Computed values

Q: What does r²SCAN give for Zr₂CrTl₂S₆ in C2/m, No. 12?
A: The effective mass of electrons is 1.20 m₀.